Simulation summary

Crystal & Case & Functional & Remark & Result \\
\hline
gaseous Ta(SH)2 & name: bis(sulfanyl)tantalum & binary-encounter-Bethe (BEB) theory on G0W0 levels//ωB97X-D3(BJ) & not checked against measurements; a ground state's spin is unsure & total electron ionization (EI) cross-section maximum 15.0 Å²; electron impact energy at maximum σ$_{ion}$ 58 eV \\
gaseous B(NH3) & name: ammineboron & binary-encounter-Bethe (BEB) theory on Hartree-Fock orbitals with an ωB97M-V threshold & this method missed its lab check & total electron ionization (EI) cross-section maximum 6.42 Å² \\
gaseous Rh(PMe3) & name: (trimethylphosphine)rhodium & binary-encounter-Bethe (BEB) theory on G0W0 levels//ωB97X-D3(BJ) & not checked against measurements & total electron ionization (EI) cross-section maximum 23.5 Å²; electron impact energy at maximum σ$_{ion}$ 66 eV \\
gaseous GaMe(iPr) & name: isopropyl(methyl)gallium & binary-encounter-Bethe (BEB) theory on Hartree-Fock orbitals with an ωB97M-V threshold & this method missed its lab check & total electron ionization (EI) cross-section maximum 14.7 Å² \\
gaseous Ge(SiH3)2 & name: bis(silyl)germanium & binary-encounter-Bethe (BEB) theory on G0W0 levels//ωB97X-D3(BJ) & this method missed its lab check & total electron ionization (EI) cross-section maximum 14.3 Å² \\